Simulation summary

Task: estimate the HSE06 result for CoNi$_{3}$Si$_{8}$ (#221) (uniaxially strained by -2.25% along [110], zero transverse strain).
Answer: theoretical band gap E$_{g}$ 0.0 eV

Task: estimate the r²SCAN+SOC result for Pd$_{7}$Au (#225).
Answer: volume per atom 15 Å³ per atom

Q: What does r2SCAN give for PtNi (#166) (-1% biaxial strain parallel to (11-20))?
A: The lowest ω$_{opt}$(Γ) (< 0 if imaginary) is 132.3 cm-1.

Task: estimate the r2SCAN result for Cs$_{2}$NbOCl$_{5}$ (#107) (remark: without LO-TO splitting).
Answer: highest phonon wavenumber at q = 0 (without LO–TO splitting) 929 cm-1

Q: What does HSE06 give for In$_{4}$GaP$_{4}$Sb (#44) (pressure: 3 GPa)?
A: The lowest ω$_{opt}$(Γ) (< 0 if imaginary) is 36.40 cm-1.

Task: estimate the PBEsol result for MgBe4SSe4 (I-4m2).
Answer: theoretical lowest direct bandgap 2.471 eV

Q: What does r2SCAN give for ordered Zr$_{2}$Se$_{0.75}$S$_{0.25}$ (#44)?
A: The electronic DOS in a window of about ±0.4 eV centered on the Fermi energy is 0.554 states/eV per atom, the frequency of the highest optical mode at Γ in the computed cell is 281.1 cm-1 and the formation energy referenced to the P63/mmc phases of Zr$_{2}$S and Zr$_{2}$Se is 6.281 meV atom⁻¹.

Task: estimate the AM05 result for LiCuInAlTe$_{4}$ (#82) (ε_[110] = +3%, uniaxial).
Answer: theoretical lowest direct bandgap 1.122 eV